Computed values

Compound & Space group & System & Functional & Computed band gap [eV] \\
\hline
monoclinic MgCd2SeSTe & Cm & - & DFT-HSE06 & 1.94 \\
ordered HgS$_{0.5}$Te$_{0.5}$ & No. 115 & +1% (001) biaxial strain & SOGGA11-X & 1.43 \\